First-principles data

r²SCAN gives Pd8Se7S in P1 (at 4.5 GPa) a V/N of 19.0 Å3/atom.